Simulation summary

When Mg$_{4}$MnSTe$_{4}$ (No. 82) is calculated with r2SCAN+rVV10, the hole mass (in the ab plane) is 5.8 m_e and the hole mass (along c) is 2.5 m_e.